HSE06 predicts that a (100)-oriented surface of Cd₅STe₄ (#119) (6.8 Å film) has an ionization potential of 5.69 eV.

PBEsol predicts that a (010)-oriented surface of Sr₂HfTe₄ (#55) (6.6 Å film) has an ionization potential of 4.40 eV.

r2SCAN predicts that the (010) surface of CdHg4S5 (Cm) (8.3 Å film) has an ionization potential of 5.87 eV.

r2SCAN gives a (100)-oriented surface of Ca₂Hf₃O₈ (#12) (15.7 Å film) an ionization potential of 4.38 eV.

r2SCAN gives a (001)-oriented surface of SrZrO₃ (#15) (5.5 Å film) an ionization potential of 6.13 eV.

LDA gives a (001)-oriented surface of Ge₃Si (#11) (13.0 Å film, hydrogen-capped) an ionization potential of 4.39 eV.

Experiment gives In2O3 (Ia-3) an ionisation energy of 8.15 eV. r2SCAN gives a (001)-oriented surface of In₂O₃ (#12) (19.8 Å film) an ionization potential of 6.71 eV.

HSE06 predicts that a (0001)-oriented surface of hexagonal K₃Bi (#194) (16.3 Å film) has an ionization potential of 2.58 eV.